DFT results

compound; space group; method; result
TlTaWMoSe6; P-6; r2SCAN+rVV10; "density 7.63 g/cm^3; energy relative to the most stable decomposition products -2 meV/atom; E_coh 4.83 eV per atom"
ordered Sn0.125Ge0.75Si0.125; I-42m; r2SCAN+rVV10; "density 5.14 g/cm^3; energy relative to the most stable decomposition products 26 meV/atom; E_coh 4.05 eV per atom"
Fe2CoNiSb8; P-1; r2SCAN; "density 8.10 g/cm^3; energy relative to the most stable decomposition products 68 meV/atom; E_coh 3.29 eV per atom; Fermi-level density of states 0.20 per eV per atom"
Sr-Sn-Bi compound SrSn2Bi; P4/mmm; r2SCAN+rVV10; "density 7.53 g/cm^3; energy relative to the most stable decomposition products 76 meV/atom; E_coh 3.26 eV per atom; Fermi-level density of states 0.63 per eV per atom"
Sc-Zr-Bi compound ScZrBi2; R-3m; r2SCAN+rVV10; "density 8.68 g/cm^3; energy relative to the most stable decomposition products 92 meV/atom; E_coh 4.42 eV per atom; Fermi-level density of states 0.63 per eV per atom"
potassium strontium manganese oxide KSr5Mn6O18; P63/mcm; r2SCAN+U; "density 5.14 g/cm^3; energy relative to the most stable decomposition products 29 meV/atom; Fermi-level density of states 0.34 per eV per atom"
NaSr2(SO4)(SeO4)(OH); P3121; r2SCAN; "density 3.70 g/cm^3; energy relative to the most stable decomposition products 60 meV/atom; E_coh 4.49 eV per atom"
MoFe42Si13As2; I4mm; r2SCAN; "density 7.33 g/cm^3; energy relative to the most stable decomposition products 35 meV/atom; E_coh 4.80 eV per atom; Fermi-level density of states 0.61 per eV per atom"